LiMgIr4Sn4 (space group Pmm2) | r2SCAN meta-GGA | lattice constant a: 4.335 Å | lattice constant b: 4.420 Å | lattice constant c: 9.650 Å | density: 11.45 g/cm³ | mean distance to the nearest neighbour: 2.672 Å | shortest distance from Mg to its first shell of neighbours: 2.745 Å
Ge2Sb2Se5 (space group P-3m1), under uniaxial strain of -0.5% in the [1-100] direction | rev-vdW-DF2 | lattice constant a: 3.995 Å | lattice constant c: 32.76 Å | density: 5.729 g/cm³ | mean distance to the nearest neighbour: 2.770 Å | shortest distance from Ge to its first shell of neighbours: 2.640 Å | longest distance from Ge to its first shell of neighbours: 2.826 Å